Computed values

1. Na2YSbTe4 (space group P2/m): DFT (LDA) calculated minimum vertical band gap 1.130 eV